Compound  Symmetry  System  Functional  Result
Ba2CaNbO6  C2/m  -4.5% uniaxial strain along [100], other dimensions held  hybrid DFT (HSE06)  density of states within about 0.2 eV of the Fermi level 0.645 states/eV per atom; energy relative to the unstrained cell 17.74 meV/atom; uniaxial stress, positive in tension -9.306 GPa
CHfInTa  #164  -  DFT (r2SCAN)  density 12.24 g/cm³; mean distance to the nearest neighbour 2.424 Å; lattice constant a 3.233 Å; lattice constant c 14.57 Å; mean distance from the Hf site to its 3 nearest neighbours 2.243 Å